First-principles data

Within rev-vdW-DF2, SnO in Pmn21 (-1.5% biaxial strain in the (100) plane, other dimensions held) is found to have a hole effective mass (harmonic mean over directions) of 0.916 m_e, an elastic strain energy of 1.528 meV per atom and a mean biaxial stress (tension positive) of -0.609 GPa.
CuMoO4 (cupric molybdate) in Cmcm (under uniaxial strain of +0.8% in the [100] direction) was studied in HSE06 hybrid DFT, where its lattice parameter a equals 5.677 Å, its b equals 9.367 Å, its cell length c equals 5.931 Å, its crystal density equals 4.707 g/cm³, its average nearest-neighbor distance equals 1.796 Å and its d_min(O–first shell) equals 1.696 Å.
Zr2B3 in Cmcm (+1% uniaxial strain along [001]) was studied in r2SCAN meta-GGA, where its lattice parameter a equals 3.534 Å, its b equals 20.41 Å, its cell length c equals 3.230 Å, its crystal density equals 6.128 g/cm³, its average nearest-neighbor distance equals 2.126 Å and its d_min(B–first shell) equals 1.839 Å.
Within PBEsol+DMFT, Co5Ge (cobalt germanide) in P-3m1 (at 10 GPa) is found to have a largest local d moment surviving at long times in the paramagnet of 1.399 μ_B, a largest unscreened (instantaneous) d-shell local moment of 1.788 μ_B and a quasiparticle mass enhancement of 2.740.